Simulation summary

According to MACE-MPA-0 (machine-learned potential), corundum-type In2O3 [R-3c] has an energy of formation of -1.72 eV/atom. Measurements on In2O3 (R-3c) find a formation enthalpy of -925.92 kJ/mol (α, 298 K).
According to HSE12, a neutral interstitial O atom (Oᵢ) in MgLaScIn intermetallic [F-43m, no. 216] (periodic cell with 32 atoms) has a density of states within about 0.4 eV of the Fermi level of 0.467 states/eV per atom.
According to PBEsol+DMFT, a neutral Ti-on-Zr antisite defect (TiZr) (site 2 of 2) in zirconium titanium chromium nitride (Zr₂Ti₂CrN₅) [R3m, no. 160] (periodic cell with 40 atoms) has a largest lasting moment of a d shell in the paramagnet of 2.461 μB and a largest instantaneous moment of a d shell of 2.790 μB.
According to HSEsol+SOC, a sheet of Hf4ZrS8Te2 has an ionization energy of 5.52 eV.
According to DFT (PBEsol), Nb₂W₅ intermetallic [R-3m, no. 166] has an elastic constant C33 of 423.4 GPa, an elastic constant C44 of 137.4 GPa, a Poisson's ratio (Hill average) of 0.304, a longitudinal speed of sound in a polycrystal of 5.253 km/s, a transverse speed of sound in a polycrystal of 2.787 km/s and an elastic Debye temperature of 367.0 K.
At the PET-OMat-S (machine-learned potential) level, RbK₇H₂Cl₂Br₄ [Cm, no. 8] shows an energy of formation of -1.49 eV/atom.
According to HSE06 hybrid DFT, lanthanum rhodium silicide (LaRhSi₂) [P2₁/m, no. 11] has a density of states within about 0.2 eV of the Fermi level of 0.479 states/eV per atom.
At the AM05 level, scandium selenide (Sc₃Se) [Cmcm, no. 63] (remark: doubtful: it includes the strain energy of another functional's geometry) shows an energy of formation of -0.84 eV/atom.
At the rev-vdW-DF2 level, Al₂Si₂TeSe [P2/m, no. 10] shows a bulk modulus of 34 GPa.
At the r2SCAN meta-GGA level, Ti₅V₃C₂N₂ [Cm, no. 8] shows a volume of 11.9 Å³/atom.
At the HSE06 hybrid DFT level, a neutral Nb-on-Mo antisite defect (NbMo) (next to 6 Se) in a sheet of NbMo₂SSe₅ (periodic cell with 27 atoms) shows a density of states within about 0.4 eV of the Fermi level of 0.203 states/eV per atom.
According to DFT (PBEsol), the (11-20) surface of BaLaTe2 [R-3m] (9.3 Å film) has a density of states within about 0.2 eV of the Fermi level of 0.535 states/eV per atom.